First-principles data

reaction Si2Cl6* → 2 SiCl3* on Si-terminated C54-TiSi2(111) precovered with 8.8 CH3 per nm², surface cell area 1.36 nm²
functional: harmonic transition-state theory on RPBE//rev-vdW-DF2
remark: the surface itself rearranges; the layer rearranges into a higher form than its reference, and a lower one may exist; may include a further rebuilding of the surface; only an estimate, as no saddle converged; may be too fast, as any rise to the separated fragments isn't counted
log10 of the reactive uptake coefficient at 300 °C, excluding site blocking by the layer: -68.9

hydroxylated cubic bixbyite In2O3(111) (3.4 bridging OH/nm²), C atom (in C4H13N2OSn; bonded to 3 H and N; one of 4 alike) of the adsorbed product of the step O-Sn(NMe2)3* + H2O → O-Sn(NMe2)2(OH)* + HNMe2 (earlier: Sn(NMe2)4 binds at O-H and loses NMe2 as HNMe2), surface coverage 0.56 nm⁻²
functional: r2SCAN+rVV10
remark: the product may have lower forms
shortest C–H bond length: 1.09 angstrom
C-H bond length (max): 1.10 angstrom
C–N bond length: 1.47 angstrom
height relative to the topmost heavy atom of the surface before adsorption: 2.0 angstrom

SiH3SiH2SiH2 on PtSi(011) (axes b < a < c), Si termination, precovered with 5.1 F per nm², surface cell area 1.58 nm²
functional: rev-vdW-DF2
remark: this method missed its lab check on clean surfaces
reaction energy of formation from gaseous SiH4 and gaseous H2: -0.40 eV
change in adsorbate binding energy from the clean surface (positive = weakened, negative = strengthened): 0.66 eV

α-quartz SiO2 in No. 154, (S_O + Sn_Si) complex, charge +3, spin 1/2, about C1 symmetry, nucleus: Si with 4 O at 1.57 to 1.75 Å, 2.95 Å from the atom with the most spin
functional: HSE06
remark: the isotropic part lacks core polarization
weakest principal silicon-29 hyperfine coupling: 1.40 MHz
median-magnitude eigenvalue of A(²⁹Si): 2.34 MHz
silicon-29 hyperfine interaction along the principal axis of strongest coupling: 2.74 MHz